With DFT (LDA), we obtain for polar orthorhombic (Pca21) HfO₂ with Ca on 3.12% of the cation sites and compensating vacancies on 1.56% of the O sites ((111) film at 0% biaxial strain, one quasi-random Hf31CaO63 cell, uniform polarization reversal with oxygen crossing the cation planes, through Pbcm) (remark: not checked against measurements) a ΔEsw (switching barrier) of 163.7 meV per formula unit, an energy difference between the reversed and initial states at fixed dopant positions of -0.1 meV per formula unit and a ferroelectric polarization Ps along c, half of the total reversal 2P_s of 66.1 μC/cm².
With r²SCAN+rVV10, we obtain for polar orthorhombic (Pca21) ZrO₂ with Y on 6.25% of the cation sites and compensating vacancies on 1.56% of the O sites ((001) film at -3% biaxial strain, one quasi-random Zr30Y2O63 cell, lowest unconstrained path found for polarization reversal in 32 formula units) (remark: not checked against measurements; the path passes a structure below both polar states) a ΔEsw (switching barrier) of 23.3 meV per formula unit.
Calculations on polar orthorhombic (Pca21) ZrO₂ with Mg on 3.12% of the cation sites and compensating vacancies on 1.56% of the O sites ((111) film at -2% biaxial strain, one quasi-random Zr31MgO63 cell, uniform polarization reversal with oxygen crossing the cation planes, through Pbcm) with r²SCAN+rVV10 (remark: not checked against measurements) yield a ΔEsw (switching barrier) of 111.5 meV per formula unit, an energy difference between the reversed and initial states at fixed dopant positions of 0.1 meV per formula unit, a ferroelectric polarization Ps along c, half of the total reversal 2P_s of 64.1 μC/cm² and a spontaneous polarization along the film normal of 38.3 μC/cm².
Calculations on charge-compensated W-doped polar orthorhombic Hf₀.₅Zr₀.₅O₂ (Pca2_1) with W on 12.5% and vacancies on 6.25% of the cation sites (stress-free, one quasi-random Zr14Hf12W4O64 cell, lowest unconstrained path found for polarization reversal in 32 formula units) with r²SCAN+rVV10 (remark: not checked against measurements; the polar phase is strongly distorted) yield a ΔEsw (switching barrier) of 45.7 meV per formula unit.